LDA predicts that Mg3 Se4 Zn1 in P3m1 has a Debye temperature from elastic wave velocities of 247.0 K. PBE predicts that O8 Si2 Ta1 Y1 in I-4m2 has a Debye temperature from elastic wave velocities of 610.8 K. r2SCAN gives As2 Ga3 P1 in I-4m2 a Debye temperature from elastic wave velocities of 378.7 K. MACE-MPA-0 (machine-learned potential) gives As1 In6 Sb5 in Cm a Debye temperature from elastic wave velocities of 182.2 K. PBEsol gives MoSi2-type Zr2Pd in I4/mmm a Debye temperature from elastic wave velocities of 312.4 K. SevenNet-l3i5 (machine-learned potential) predicts that B3P2As in Cmc21 has a Debye temperature from elastic wave velocities of 672.3 K. PBE gives austenite (iron) (remark: not the ground state) a Debye temperature from elastic wave velocities of 601.8 K. When Fe (α (bcc), Im-3m) is measured, the Debye temperature is 470 K (ferromagnetic). PBE gives In2GaAlAs4 in Pmm2 a Debye temperature from elastic wave velocities of 277.8 K.